Simulation summary

HfZr2TiO8 (I4/mmm) | LAK (remark: doubtful: it includes the strain energy of another functional's geometry) | formation energy per atom -3.58 eV atom⁻¹
Au2 In1 Sn4 (R-3m) | r2SCAN+SOC | formation energy per atom -0.04 eV atom⁻¹
GaBiO (R-3m) | AM05 (remark: doubtful: it includes the strain energy of another functional's geometry) | formation energy per atom -0.74 eV atom⁻¹
C8H4Cl2O2 (C2/c) | SevenNet-0+D3(BJ) (machine-learned potential) | formation energy per atom -0.16 eV atom⁻¹
Hg3 S1 Te2 (Imm2) | PET-OMAD-S (machine-learned potential) | formation energy per atom -0.14 eV atom⁻¹
Cr1 Ru6 Sn1 (P4/mmm) | DFT (LDA) (remark: doubtful: it includes the strain energy of another functional's geometry) | formation energy per atom 0.17 eV atom⁻¹
Se2 Sn3 Te1 (P-3m1), starting from the P-3m1 structure | rev-vdW-DF2 | formation energy per atom -0.41 eV atom⁻¹
Ag1 As1 Au2 Te4 (I-42m) | SG4 | formation energy per atom 0.10 eV atom⁻¹
Ge2 Hf2 Nb1 (P4/mbm) | MACE-MPA-0 (machine-learned potential) | formation energy per atom -0.69 eV atom⁻¹
HfMoS2Te2 (P-6m2) | DFT (LDA) | formation energy per atom -0.92 eV atom⁻¹
Ru4PtCu3Al8 (Amm2) | PET-OMat-S (machine-learned potential) | formation energy per atom -0.59 eV atom⁻¹
ordered Hf0.125Zr0.875Si (Cm) | DFT-PBEsol | formation energy per atom -1.01 eV atom⁻¹
Ga4 Sb2 Sn1 Te1 (Fmm2), Fmm2 ordering | PET-MAD-S 1.6 (machine-learned potential) | formation energy per atom -0.19 eV atom⁻¹
CsTl2OCl (P4/mbm) | GAM | formation energy per atom -0.90 eV atom⁻¹
Cl1 Ga1 Se1 (Pmmn) | rev-vdW-DF2 | formation energy per atom -0.73 eV atom⁻¹
Cu2CdSnTe4 (P1) | PET-OMAD-S (machine-learned potential) | formation energy per atom -0.11 eV atom⁻¹
In4TeS3 (C2/m), Cm order with 0% unlike pairs | DFT-PBEsol | formation energy per atom -0.45 eV atom⁻¹
In3GaAs3Sb (Amm2) | r2SCAN+SOC | formation energy per atom -0.35 eV atom⁻¹
Ge2 In2 Te7 (Fd-3m) | DFT-PBEsol | formation energy per atom 0.14 eV atom⁻¹
Hf1 Mo2 N5 Ti2 (R-3m) | DFT-PBEsol | formation energy per atom -1.25 eV atom⁻¹
HfCdMg2 (P4/mmm) | hybrid DFT (HSE06) | formation energy per atom 0.05 eV atom⁻¹
Bi1 Ga1 (Pm-3m) | DFT-PBEsol | formation energy per atom 0.10 eV atom⁻¹
YTiMoIr2 (I-4m2) | vdW-DF-cx (remark: doubtful: it includes the strain energy of another functional's geometry) | formation energy per atom -0.53 eV atom⁻¹
ordered In0.5Al0.5As0.25Sb0.75 (Fmm2) | BEEF-vdW | formation energy per atom -0.16 eV atom⁻¹
ordered K2MgSn0.5Si0.5 (Amm2) | DFT-PBEsol | formation energy per atom -0.06 eV atom⁻¹
C5H5Br3GaN (P21/c) | HSE06+D3(BJ) | formation energy per atom -0.37 eV atom⁻¹
HP-clinoenstatite MgSiO3 | SevenNet-l3i5 (machine-learned potential) | formation energy per atom -2.79 eV atom⁻¹; vs experiment: MgSiO3 (Pbca): formation enthalpy = -1546 kJ/mol, or -3.2037 eV/atom (298 K)
In3 Pd4 Sn2 (C2/m) | DFT-PBEsol | formation energy per atom -0.41 eV atom⁻¹
ordered FeI2.5Br0.5 (Cm) | rVV10 (remark: doubtful: the run may have ended in a false, metastable or unconverged electronic or spin state) | formation energy per atom -0.49 eV atom⁻¹
Hf3 Pt1 (Pm-3n) | DFT (LDA) | formation energy per atom -0.59 eV atom⁻¹
ordered Mo0.5W0.5C (P-6m2) | DFT (LDA) | formation energy per atom -0.23 eV atom⁻¹
Co2 Cu3 Ir1 Rh2 (Fmmm) | DFT-PBEsol | formation energy per atom 0.16 eV atom⁻¹